Calculated properties

According to ωB97X-D3(BJ), the gas-phase formation of Ta(CH₃O)(OH)₄ and CH₃OH from Ta(CH₃O)₂(OH)₃ and H₂O by protonolysis has a Ta-O distance (new bond in the first product) of 1.92 Å, a Ta-O Mayer bond order (new bond in the first product) of 1.12, a Hirshfeld charge on the Ta in the first product of 0.87 e, a H-O distance (new bond in the second product) of 0.96 Å and a H-O Mayer bond order (new bond in the second product) of 0.98.
According to DFT-r2SCAN, a Ga atom (bonded to 4 O at 1.81 to 1.92 Å) (the 4th highest in coupling of 6 such) in amorphous gallium zinc oxide with an atomic Ga:Zn ratio of 1:1 (defect-free, quenched sample 3) (remark: such values missed their lab check; a learned potential made the glass) has a quadrupole coupling C_Q of ⁷¹Ga of -16.4 MHz and a field-gradient asymmetry η of 0.62.
At the DD-r2SCAN level, a complex of an O vacancy defect and a Lu dopant on a Hf site in monoclinic hafnium oxide (in its lowest form at each charge) (remark: not checked against measurements) shows a relaxation volume (charge +1, Fermi level at the valence band top) of 3.3 Å³, a relaxation volume (charge +1, Fermi level at the conduction band bottom) of 4.6 Å³, a slope of the formation energy with tensile biaxial strain in the (001) plane (charge +1, Fermi level at the valence band top) of -41 meV/% and a slope of the formation energy with tensile strain under uniaxial stress along [100] (charge +1, Fermi level at the valence band top) of 2 meV/%.
At the DFT-HSE06 level, interstitial O near the interface of amorphous HfO2 on amorphous InGaZnO4 (3.2 Å into the amorphous HfO2 from interface 2, bonded to 1 Hf + 1 O at charge +2, bonded to 1 Ga + 2 In + 1 Zn at charge -2) (remark: one site in one model; its depth differs with its charge; this method missed its lab check) shows an isotropic O-17 hyperfine coupling of the atom with the most spin (charge state +1) of -58.1 MHz.
According to r2SCAN molecular dynamics, the recoil ejection of AlF from the surface of initially bare Al(100), then modified (added F: 12.6 per nm²) (kick along the outward normal to the group AlF as a whole with ligands that it shared with its neighbours, which has 5 Al-F, 2 Al-Al and 1 F-Al bonds to the surface and whose Al lies 1.16 Å below the highest atom, 1.27 nm² cell at 0 K, one trajectory after a recoil of 13.35 eV) has a rise of the AlF (at 72.1 fs) of 3.51 Å, a rise of the AlF (at 87.09 fs) of 4.02 Å, a rise of the AlF (at 107.18 fs) of 4.54 Å and a rise of the AlF (at 141.3 fs) of 5.03 Å.
At the DFT-HSE06 level, interstitial H in amorphous In-W-O with an In/W atomic ratio of 14/1 (156-atom sample no. 5, Fermi level at the conduction band minimum, against ½H2) (remark: a learned potential made the glass; not checked against measurements) shows a formation energy at the most stable site (charge +1) of -1.55 eV, a formation energy at the most stable site (charge -1, counting only the hydride at -1) of 1.00 eV and a formation energy at the most stable site (charge -1, as a hydroxyl beside two trapped electrons) of 0.15 eV.
According to RPBE on rescaled r2SCAN geometries, the bound O–vacancy pair, with the vacancy on the V site, in vanadium disilicide (VSi₂) in P6₂22, no. 180 (O next to 3 Si, including the vacancy's formation, O taken from O2 gas, removed V referred to the pure element) (remark: not checked against measurements) has a solution energy (without zero-point energy) of 1.83 eV and a solution energy (with zero-point energy from r2SCAN) of 1.86 eV.
At the RPBE//rev-vdW-DF2 level, the reaction Rh(C2H4)2Cp(g) + 1/2 CH3OH(g) → Rh(s) + CpH(g) + 2 C2H4(g) + 1/2 HCHO(g) (remark: this method missed its lab check, putting depositions too far uphill) shows an electronic reaction energy of 0.54 eV, a reaction free energy with each gas at 1 bar (200 °C) of -1.12 eV, a reaction free energy with each gas at 1 bar (300 °C) of -1.43 eV and a reaction free energy with each gas at 1 bar (400 °C) of -1.73 eV.
According to DFT-r2SCAN, a Zn atom (with a share of the trapped electrons; neighbours O at 2.03, 2.03 and 2.10 Å; nearest metal Ga at 2.49 Å; 1.74 Å from the defect) at an O vacancy holding one H (charge -1; as H on metal; the missing O was bonded to 1 Ga and 2 Zn; nearest metals Ga at 1.6 Å, Zn at 1.7 Å, Zn at 2.3 Å, Zn at 3.1 Å and Zn at 3.2 Å) in amorphous In-Ga-Zn oxide (In:Ga:Zn = 1:1:4) (remark: not checked against measurements; a learned potential made the glass; metals trap two of the electrons, and in HSE06 such forms are almost never as stable as charge +1; without the cell's charged background, about 0.2 eV higher per unit of positive charge; with the core hole its sign may differ) has an initial-state Zn 1s binding-energy shift (relative to its element's mean in the defect-free film) of 0.50 eV and an initial-state Zn 1s binding-energy shift (relative to the same atom without the defect) of 0.58 eV.
At the DLPNO-CCSD(T)/CBS//B3LYP-D4 plus ωB97M-V/SMD solvation level, the aqueous reaction HOOCCOOH + Ti(OH)3(OTi(OH)3) → Ti(OH)3(OC(O)(C(O)(OH))) + Ti(OH)4 (undissociated molecules at 1 mol/L in pure water, no explicit solvent) (remark: checked against only a few measurements) shows a Gibbs energy of reaction at 25 °C of 21.4 kJ/mol.
According to HSE06 (relaxed in HSE06) + transition-state theory with r2SCAN prefactors, interstitial H in amorphous InGaZnO4 (cooled at 270 K/ps) (168-atom sample no. 5) (remark: a learned potential made the glass; the activation energy is too high, to judge by measurements) has a log10 of the defect's diffusivity in cm²/s (at 100 °C, Fermi level at the conduction band minimum, with trapping at charge -1) of -14.8, a log10 of the defect's diffusivity in cm²/s (at 200 °C, Fermi level at the conduction band minimum, with trapping at charge -1) of -12.0, a log10 of the defect's diffusivity in cm²/s (at 300 °C, Fermi level at the conduction band minimum, with trapping at charge -1) of -10.1 and a log10 of the defect's diffusivity in cm²/s (at 400 °C, Fermi level at the conduction band minimum, with trapping at charge -1) of -8.9.
At the DFT-r2SCAN level, H in an interstitial position in amorphous In-Ga-Sn-Zn oxide (In:Ga:Sn:Zn = 2:1:1:2) (145-atom sample no. 4, Fermi level at the conduction band minimum, against ½H2) (remark: a learned potential made the glass; not checked against measurements; the trap may ionise in a larger cell) shows a formation energy at the most stable site (charge -1, as a hydroxyl beside two trapped electrons) of 0.73 eV.
At the r2SCAN + transition-state theory level, interstitial H in a non-crystalline In-Hf-Zn mixed oxide (In:Hf:Zn = 3:1:2 by moles of metal) (mean over sites) (remark: a learned potential made the glass; not checked against measurements; in r2SCAN it would probably ionise first at some sites) shows a log10 of the lowest-barrier hop's rate per second (charge -1, from H on metal to a hydroxyl, at 100 °C) of 0.1, a log10 of the lowest-barrier hop's rate per second (charge -1, from H on metal to a hydroxyl, at 250 °C) of 3.8 and a log10 of the lowest-barrier hop's rate per second (charge -1, from H on metal to a hydroxyl, at 400 °C) of 5.9.
According to DFT-HSE06, an N vacancy near the interface of Si₃N₄ on the polar faces of Al₀.₂₅Ga₀.₇₅N (5.5 Å into the amorphous Si3N4 from interface 1, the metal face, (0001), of Al0.25Ga0.75N against Si3N4, at a site bonded to 3 Si) (remark: one site in one model; the defect moves or rebonds away from this site; this method missed its lab check) has an effective correlation energy U (charge 0) of -1.31 eV.
At the PBEsol ΔSCF on r2SCAN+rVV10 geometries level, a surface N atom (bonded to 2 H and Al, and to Zr of the adsorbate; 0.1 Å above the adsorbate-free surface's top heavy atom; one of 2 alike) beside intact adsorbed ZrCl4 on AlN(10-10) with one NH₂ on each surface Al atom and one H on each surface N atom (coverage 1.08 per nm²) (remark: its lab check passed, but had no case like this) shows a core-level N 1s binding energy (from the vacuum level of the adsorbate-free surface, calibrated to one measured line) of 402.55 eV and a core-level N 1s binding-energy shift (relative to the substrate's own line) of 1.61 eV.
According to r2SCAN+rVV10, the etch step (*Ge)(*GeH)2GeH + N2O(g) → (*Ge)(*GeH)GeH-O-*GeH + N2(g) (N2O inserting O into the Ge-Ge chain bond) on H-terminated Ge(110) (one H per surface Ge atom) (1.36 nm² cell) has a change in the cell's outward dipole (after the step, with any gaseous product gone, from the surface before the step) of -0.13 e Å.
At the HSE06 on r2SCAN geometries level, an In atom (neighbours O at 2.07, 2.12, 2.15, 2.24 and 2.36 Å; nearest metal Ga at 2.97 Å; 2.45 Å from the defect) at an O vacancy holding one H (charge 0; as H on metal; the missing O was bonded to 2 In and 2 Ga; nearest metals In at 1.8 Å, Ga at 2.1 Å, In at 2.5 Å, Ga at 2.9 Å and In at 3.0 Å) in amorphous indium gallium oxide with an atomic In:Ga ratio of 2:1 (remark: not checked against measurements; a learned potential made the glass; it may ionize in a larger cell; this method's Ga and In couplings were 30 to 70% too small in two measured radicals; the isotropic part lacks core polarization; this form is never the stable one in HSE06) shows an isotropic ¹¹⁵In hyperfine coupling of 1130 MHz, a principal ¹¹⁵In hyperfine value (smallest in size) of 1072 MHz, a principal ¹¹⁵In hyperfine value (middle in size) of 1074 MHz and a principal ¹¹⁵In hyperfine value (largest in size) of 1244 MHz.
According to HSE06 on r2SCAN geometries, a Zn atom (bonded to 5 O at 1.90 to 2.21 Å) in amorphous indium zinc oxide with an atomic In:Zn ratio of 2:1 (defect-free, quenched sample 6) (remark: such values missed their lab check; a learned potential made the glass) has a quadrupole coupling C_Q of ⁶⁷Zn of 13.7 MHz.
At the r2SCAN+rVV10 level, the reaction Ti-O + HF → Ti-F + H-O of one molecule with one Ti-O bond in amorphous phase of SrTiO₃ (at one 1.84 Å bond picked for a low product, with the attacked Ti bonded to 5 O, and the leaving O to 1 Ti and 4 Sr at angles of 89°, 95°, 105° and 159° to the bond, in the product) (remark: a learned potential made the glass; other bonds change too; the molecule falls apart with no barrier; the attacked bond doesn't fully break) shows a Bader charge of the attacked Ti of 2.29 e, a Bader charge of the leaving O of -1.38 e, a Bader charge of the molecule's F of -0.84 e and a Bader charge of the transferred H of 0.59 e.
At the rev-vdW-DF2 level, iridium hexafluoroacetylacetonate Ir(hfac)(CO) adsorbate on the Ir(100) surface (hfac: hexafluoroacetylacetonate) (remark: this method missed its lab check; a bond is so stretched that an adsorbate may be little more than its pieces) shows a formation energy (against Ir(s), CH4(g), H2O(g), HF(g) and H2(g)) of 9.32 eV.
At the r2SCAN+rVV10 level, a bilayer of PtSSe (Se-Pt-S from the bottom) on SnS2 with its upper layer shifted 7/12 of the cell's long diagonal from AbC CaB stacking (sites lettered from the bottom, anions in capitals, strained to a common lattice, AbC AbC is at 1/3) (remark: not checked against measurements) shows an energy relative to AbC AbC stacking of 2.61 meV per unit cell, an interlayer spacing between the facing atomic planes of 3.161 Å and an electrostatic potential step (vacuum above minus below) of -742.3 mV.
At the HSE06 on r2SCAN geometries level, an O atom (bonded to 3 In and 1 Zn; 3.15 Å from the defect) at an O vacancy holding one H (charge +1; as H on metal; the missing O was bonded to 2 In and 2 Zn; nearest metals Zn at 1.7 Å, Zn at 1.8 Å, In at 2.5 Å, In at 2.7 Å and Zn at 3.6 Å) in amorphous In-Ga-Zn oxide (In:Ga:Zn = 3:1:1) (remark: such values missed their lab check; a learned potential made the glass) shows a quadrupole coupling C_Q of ¹⁷O of -1.89 MHz.
According to r2SCAN+rVV10, the band of the O-H stretch of hydrogen-bonded OH bonded to two Al (the higher in wavenumber of 2 such; one mode per cell) at the reacting site after the step O-H* + SiPh(OMe)3 → O-SiPh(OMe)2* + MeOH on hydroxylated α-Al2O3(0001), with 15.3 bridging OH per nm² (1.4 nm² cell) (remark: the product may have lower forms) has a mean length of the stretching bonds of 0.961 Å, a Cartesian force constant between the bond's two atoms (along the bond) of 48.6 eV/Å² and a hydrogen-bond length from H to O of 1.92 Å.
At the RPBE//r2SCAN+rVV10 level, the reaction TiCl4 → TiCl3* + Cl* (dissociative adsorption) on bare GaN(10-10) (0.99 nm² cell) (remark: r2SCAN+rVV10 missed its lab check on barriers; a higher saddle may lie on the way; other bonds change too; the saddle covers only a later part of the step) shows an activation barrier (from the start of the path) of 0.03 eV and a transition-state energy (relative to the separated reactants) of -1.30 eV.